First-principles data

compound & case & theory & O-H bond length within the adsorbate [Å] \\
\hline
CH2CH2OH adsorbed on Ru(0001) precovered with 1.3 cod per nm² & 1.59 nm² cell, cod: 1,5-cyclooctadiene & rev-vdW-DF2 & 0.98 \\